DFT results

* aqueous cleavage of the Si-Si bond of Si(OSiH3)2(SiH3)-SiH3 (a cluster model of silicon under its native oxide) by F⁻, microsolvated by 3 extra waters, 1 mol/L etchant, associative route: ωB97M-V/SMD//B3LYP-D4 (remark: this method missed its lab check) ΔE‡_elec (separated reactants → TS3, Si–O bond formation) -20.9 kJ/mol, E_rel(Int3) vs. separated reactants, bond broken, new group on the centre -23.2 kJ/mol, ΔE_elec of hydrogen-transfer TS4 relative to infinitely separated reactants -16.7 kJ/mol